DFT results

Compound; Case; Theory; Remark; Result
Ru(cod)(CO)3 adsorbed on Ru(0001) precovered with 1.3 cod per nm²; 1.59 nm² cell, cod: 1,5-cyclooctadiene; optB88-vdW//rev-vdW-DF2; "the same calculation in rev-vdW-DF2 missed its lab check on clean surfaces; an adsorbed state may be short-lived"; adsorption energy, with more negative values meaning stronger binding -4.02 eV
cyclohexa-1,3-diene on Mo(110) bearing 2.9 preadsorbed (CH₃)₃CN per square nanometre; 1.75 nm² cell, chd: 1,3-cyclohexadiene; r2SCAN+rVV10//rev-vdW-DF2; the same calculation in rev-vdW-DF2 missed its lab check on clean surfaces; adsorption energy, with more negative values meaning stronger binding -1.79 eV
dicobalt hexacarbonyl tert-butylacetylene adsorbed on Ge(100)-(2×1), with one OH and one H on each dimer, and every OH on the same side of the row; adsorbed as the whole molecule, 0.78 per square nanometre; HSE06-D3//r2SCAN+rVV10; not checked against measurements; E_ad (negative values indicate attraction to the surface) -0.89 eV
InMe3 adsorbed on GaN(0001), with three Cl for every four top Ga atoms; adsorbed as the whole molecule, 0.95 per square nanometre; rev-vdW-DF2//r2SCAN+rVV10; "not checked against measurements; partly dissociated, with a bond stretched by over 18%; the slab has an unscreened polarization field; a bond of the surface opens"; E_ad (negative values indicate attraction to the surface) -0.88 eV
atomic I adsorbed on Rh(111) precovered with 6.0 Cl per nm²; 1.01 nm² cell; RPBE//rev-vdW-DF2; the same calculation in rev-vdW-DF2 missed its lab check on clean surfaces; "adsorption energy, with more negative values meaning stronger binding -1.97 eV; adsorption energy difference from the bare surface (positive if weaker) 0.67 eV"